Simulation summary

crystal; case; functional; result
initially bare Al(111), then modified (added F: 10.9 per nm²); recoil ejection of F from the surface, kick along the outward normal to the F atom, which has 1 F-Al bond to the surface and is outermost, 0.83 nm² cell at 0 K, one trajectory after a recoil of 8.906 eV; r2SCAN molecular dynamics; "magnetic moment within the F's atomic spheres (at 5.88 fs) 0.00 μB; magnetic moment within the F's atomic spheres (at 12.74 fs) 0.00 μB; magnetic moment within the F's atomic spheres (at 19.54 fs) 0.00 μB; magnetic moment within the F's atomic spheres (at 29.22 fs) 0.43 μB; magnetic moment within the F's atomic spheres (at 40.29 fs) 0.50 μB; magnetic moment within the F's atomic spheres (at 50.22 fs) 0.53 μB"
initially bare TiN(100), then modified (N replaced by 3 F: 5.6 per nm²); recoil ejection of F from the surface, kick along the outward normal to the F atom, which has 3 F-Ti bonds to the surface and lies 2.81 Å below the highest atom, 0.71 nm² cell at 0 K, one trajectory after a recoil of 10.77 eV; r2SCAN molecular dynamics; "magnetic moment within the F's atomic spheres (at 47.58 fs) 0.00 μB; magnetic moment within the F's atomic spheres (at 56.26 fs) 0.24 μB; magnetic moment within the F's atomic spheres (at 67.34 fs) 0.30 μB; magnetic moment within the F's atomic spheres (at 77.07 fs) 0.34 μB; magnetic moment within the F's atomic spheres (at 89.36 fs) 0.38 μB"
fluorinated rutile GeO2(110), with 5.6 terminal F and 5.6 bridging F per nm²; recoil ejection of F from the surface, kick along the outward normal to the F atom, which has 1 F-Ge bond to the surface and is outermost, 1.07 nm² cell at 0 K, one trajectory after a recoil of 5.418 eV; r2SCAN molecular dynamics; "magnetic moment within the F's atomic spheres (at 7.73 fs) 0.00 μB; magnetic moment within the F's atomic spheres (at 17.91 fs) 0.00 μB; magnetic moment within the F's atomic spheres (at 32.6 fs) 0.54 μB; magnetic moment within the F's atomic spheres (at 50.59 fs) 0.67 μB; magnetic moment within the F's atomic spheres (at 74.58 fs) 0.72 μB"